compound & space group & case & functional & remark & result \\
\hline
K5Cl3Br2 & R-3m & Sr substituting for K (site 3 of 3), 20% Sr & revTPSS & doubtful & total magnetic moment per cell 0.111 μ_B; largest local magnetic moment (spin contribution) 0.017 μ_B \\
zircon-type BNbO$_{4}$ & - & V$_{Nb}^{×}$, 36-atom cell & DFT (PBE) & - & total magnetic moment per cell 5.001 μ_B; largest local magnetic moment (spin contribution) 0.521 μ_B \\
Al5P4As & R3m & neutral Al vacancy (site 3 of 5), 70-atom cell & PBE+D3 & - & total magnetic moment per cell 3 μ_B; largest local magnetic moment (spin contribution) 0.563 μ_B \\
cubic LiAg$_{3}$I$_{4}$ & P$\bar{4}$3m, #215 & Zn$_{Li}$, 1 in 4 & HSE03 & doubtful & total magnetic moment per cell 1 μ_B \\
2H-aluminium nitride & - & C$_{N}$, 1 in 18 & DFT-LDA & - & total magnetic moment per cell 0.999 μ_B; largest local magnetic moment (spin contribution) 0.269 μ_B \\
trigonal Hf$_{2}$ZrSSe$_{5}$ & P3m1, #156 & Nb$_{Hf}$ (site 1 of 2), 1 in 14 & BLYP & - & total magnetic moment per cell 1 μ_B; largest local magnetic moment (spin contribution) 0.440 μ_B \\
MgZn4O5 & R3m & N substituting for O (site 4 of 5), 20% N & PBE+U & - & total magnetic moment per cell 0.976 μ_B; largest local magnetic moment (spin contribution) 0.676 μ_B \\
GaSe (gallium monoselenide) & - & Hg$_{Ga}$ in a sheet, under -1% of biaxial strain in its plane, 12.5% Hg & DFT (PBEsol) & doubtful: the moment doesn't fit the electron count, so bands are partly filled on this k-mesh & total magnetic moment per cell 0.750 μ_B; largest local magnetic moment (spin contribution) 0.069 μ_B \\
wurtzite ZnO & P63mc & N substituting for O, 5.56% N & PBE+D3 & doubtful & total magnetic moment per cell 0.918 μ_B \\
trigonal GaAlN$_{2}$ & P3m1, #156 & Fe$_{Ga}$ (site 1 of 2), 1 in 8 & r2SCAN meta-GGA & - & total magnetic moment per cell 5 μ_B; largest local magnetic moment (spin contribution) 3.603 μ_B \\
HfZr3O8 & Amm2 & neutral Zr vacancy (site 1 of 2), 24-atom cell & WC & - & total magnetic moment per cell 4 μ_B; largest local magnetic moment (spin contribution) 0.702 μ_B \\
trigonal SiGe & P3m1, #156 & P$_{Si}$ (site 4 of 6), 1 in 18 & DFT (PBE) & doubtful & total magnetic moment per cell 0.000 μ_B; largest local magnetic moment (spin contribution) 0.000 μ_B \\
trigonal LaLuO$_{2}$S & P3m1, #156 & Sr$_{La}$, under +1.5% of biaxial strain in the (0001) plane (on the ordered crystal's own axes), 1 in 7 & PBEsol+D3(BJ) & - & total magnetic moment per cell 1 μ_B; largest local magnetic moment (spin contribution) 0.178 μ_B \\
trigonal Mo$_{2}$SeTe$_{3}$ & P3m1, #156 & Bi$_{Te}$ (site 6 of 6), 1 in 18 & DFT (PBE) & doubtful & total magnetic moment per cell 0.228 μ_B; largest local magnetic moment (spin contribution) 0.053 μ_B \\
trigonal TiSnS$_{4}$ & P$\bar{3}$m1, #164 & V$_{S}^{×}$ (next to 3 Ti), under -1.2% of biaxial strain in the (0001) plane, 24-atom cell & DFT-LDA & doubtful: the moment doesn't fit the electron count, so bands are partly filled on this k-mesh & total magnetic moment per cell 1.099 μ_B; largest local magnetic moment (spin contribution) 0.387 μ_B \\
w-indium mononitride & - & V$_{In}^{×}$, under -1.5% of biaxial strain in the (0001) plane, 36-atom cell & DFT (PBEsol) & doubtful: the moment doesn't fit the electron count, so bands are partly filled on this k-mesh & total magnetic moment per cell 2.852 μ_B; largest local magnetic moment (spin contribution) 0.526 μ_B \\